| Formula | System | Functional | Remark | Core-level In 3d binding-energy shift (relative to In on Cd's site at charge +1) [eV] | Initial-state part of the In 3d shift (relative to In on Cd's site at charge +1) [eV] | Final-state (screening) part of the In 3d shift (relative to In on Cd's site at charge +1) [eV] |
|---|---|---|---|---|---|---|
| CdTe | In replacing Cd neighboring a missing Cd atom, charge -1, atom: In with 4 Te at 2.77 to 2.85 Å, part of the defect | r2SCAN ΔSCF | such values missed their lab check, which had only other elements | -0.60 | -0.60 | 0.00 |